MgAl2Se4 (R-3m), sheet, 1 layer
functional: HSE06+D3
theoretical direct gap E_g,dir: 2.316 eV
hole effective mass m_h* harmonically averaged over directions: 0.567 mₑ

Al4 In1 P5 (No. 82), (100) slab, film thickness 17.5 Å
functional: HISS
theoretical direct gap E_g,dir: 1.678 eV

B1 Ga1 N2 (No. 156), (11-20) slab, film thickness 7.2 Å
functional: HSE06
theoretical direct gap E_g,dir: 3.329 eV

Hf3 Lu4 O12 (No. 2)
functional: PBEsol
theoretical direct gap E_g,dir: 4.422 eV